## CaCuBi (P63mc), Sn substituting for Bi, 1 in 8
HSE06 hybrid DFT results
electronic DOS in a window of about ±0.4 eV centered on the Fermi energy: 0.121 states/eV per atom

## δ′-Ti₂N, Al on the Ti site, with 12.5% aluminum
DFT-LDA results
electronic DOS in a window of about ±0.4 eV centered on the Fermi energy: 0.507 states/eV per atom

## SrRh₆SiAs₃ (P6̄m2), neutral As on the Rh site (12-fold site), 33 atoms per supercell
r2SCAN meta-GGA results
electronic DOS in a window of about ±0.4 eV centered on the Fermi energy: 0.440 states/eV per atom

## infinite-layer BaCuO₂, N on the O site, 1 in every 16 substituted
GGA-PBEsol results
remark: doubtful
electronic DOS in a window of about ±0.4 eV centered on the Fermi energy: 0.405 states/eV per atom